Calculated properties

ordered YScAl0.5In0.5N3 [Cm]
functional: r2SCAN+rVV10
remark: doubtful: it includes the strain energy of another functional's geometry
energy of mixing from Y2Sc3InN6 and Y2Al3InN6 in the C2/m structure: 42.81 meV/atom